DFT results

r2SCAN run on Rb2PdH4 (P42/mnm), (201) surface, ending in H over half a plane of Rb, H and Pd, from the bulk band edges finished: ionization potential = 4.62 eV
r2SCAN run on (100) CsTaB2O6 surface (#31), terminated by O over O and B, from the bulk band edges finished: ionization potential = 8.01 eV
HSE06 run on (010) Sc2CrF8 surface (#12), terminated by 2 F over Sc2CrF4, from the bulk band edges finished: ionization potential = 5.75 eV
HSE06 run on (20-1) Cu2CdGeTeSe3 surface (#8), terminated by CdSe2 over Ge, from the bulk band edges finished: ionization potential = 5.58 eV
HSE06 run on (40-1) Bi2OS2 surface (#12), terminated by half a plane of Bi over S (out of OS), O (out of OS), half a plane of Bi and S, from the bulk band edges finished: ionization potential = 5.21 eV
HSE06 run on (010) Ba2ZnSb2 surface (#72), terminated by Ba over Sb, from the bulk band edges finished: ionization potential = 3.10 eV
HSE06 run on (110) AgAlO2 surface (#33), terminated by AlO over O, from the bulk band edges finished: ionization potential = 7.50 eV
r2SCAN+rVV10 run on (10-1) C6H6CuN8O4 surface (#14), terminated by OH over N, from the bulk band edges finished: ionization potential = 6.13 eV
HSE06 run on (201) Sr6Sc2Al4O15 surface (#5), terminated by half a plane of SrO over SrAlO, from the bulk band edges finished: ionization potential = 5.82 eV
r2SCAN+U run on TiTaO4 (I41md), (310) surface, ending in 2 O over TiTa, from the bulk band edges finished: ionization potential = 5.36 eV
r2SCAN run on (101) chalcopyrite CuBSe2 surface (#122), terminated by Cu over Se, from the bulk band edges finished: ionization potential = 4.68 eV
r2SCAN+rVV10 run on (111) C18H30CdN4O6S2 surface (#2), terminated by 2 H over OH (out of OH2), H (out of OH2) and C, from the bulk band edges finished: ionization potential = 5.84 eV
r2SCAN+U run on (11-20) La3Mn2Sb3O14 surface (#166), terminated by half a plane of La2Sb2 over 2 O, from the bulk band edges finished: ionization potential = 3.71 eV
r2SCAN+U run on (11-20) MnIn2SnO6 surface (#146), terminated by O over 2 O, from the bulk band edges finished: ionization potential = 5.95 eV
HSE06 run on KErTe2 (R-3m), (10-11) surface, ending in half a plane of K over Te, from the bulk band edges (remark: 4f levels left out) finished: ionization potential = 4.56 eV
r2SCAN+rVV10 run on (001) Ba2GeSb4S10 surface (#135), terminated by 2 S over Ba2Ge, from the bulk band edges finished: ionization potential = 5.72 eV
HSE06 run on Ho2O2S (P-3m1), (10-10) surface, ending in half a plane of S over HoO, from the bulk band edges (remark: 4f levels left out) finished: ionization potential = 6.68 eV
r2SCAN run on BiMgO(AsO4) (#2), (01-1) face, terminated by O over O, from the bulk band edges finished: ionization potential = 8.14 eV
r2SCAN run on (0001) 3R-AgRhO2 surface, terminated by Ag over O, from the bulk band edges finished: ionization potential = 5.26 eV
r2SCAN+rVV10 run on (10-17) As2Se2S surface (#166), terminated by Se over As, from the bulk band edges finished: ionization potential = 5.26 eV
r2SCAN run on (11-2) PdPt2F9 surface (#5), terminated by PtF over F, from the bulk band edges finished: ionization potential = 7.59 eV
r2SCAN run on (100) Ba2TbNbO6 surface (#87), terminated by O over O and Ba2TbNbO2, from the bulk band edges (remark: 4f levels left out) finished: ionization potential = 6.10 eV
HSE06 run on (101) SrZnF4 surface (#88), terminated by SrF over F, from the bulk band edges finished: ionization potential = 8.38 eV
HSE06 run on Cu2ZnSiSeS3 (Cm), (110) surface, ending in half a plane of Zn over Se, from the bulk band edges finished: ionization potential = 5.50 eV
r2SCAN run on (11-1) Ba2Pd(PO4)2 surface (#12), terminated by O over P, O, O, O and Ba, from the bulk band edges finished: ionization potential = 8.10 eV
HSE06 run on (0001) CaCd2P2 surface (#164), terminated by Cd over P, from the bulk band edges finished: ionization potential = 4.23 eV
HSE06 run on (110) Cu2ZnSiTeSe3 surface (#8), terminated by half a plane of Zn over Se, from the bulk band edges finished: ionization potential = 5.64 eV
r2SCAN+rVV10 run on (110) Ca3AsBr3 surface (#221), terminated by half a plane of Ca2Br2 over CaAsBr, from the bulk band edges finished: ionization potential = 3.51 eV
HSE06 run on (11-20) BaHfSi3O9 surface (#188), terminated by half a plane of Si2O4 over O, from the bulk band edges finished: ionization potential = 8.67 eV
r2SCAN run on (100) CaMgSiO4 olivine surface, terminated by Ca over 2 O, from the bulk band edges finished: ionization potential = 4.18 eV
r2SCAN run on BaTeF6 (Fdd2), (010) surface, ending in F over F, from the bulk band edges finished: ionization potential = 8.77 eV
r2SCAN run on (110) Na2CdCl4 surface (#55), terminated by Na over Cl, from the bulk band edges finished: ionization potential = 7.09 eV